YCo4Ir (P-6m2, No. 187) | DFT (r2SCAN) | magnetization M: 1.27 μB/atom
cobalt arsenate (Co3(AsO4)2) (P-1, No. 2) | r2SCAN+U | first-step weight loss due to O2 release: 4.7 %